First-principles data

We ran r2SCAN+rVV10 on 1T-titanium diselenide (at 4 GPa, started as octahedral (1T)) (remark: doubtful: it includes the strain energy of another functional's geometry) and found that its ΔH relative to R-3m is -77.21 meV atom⁻¹.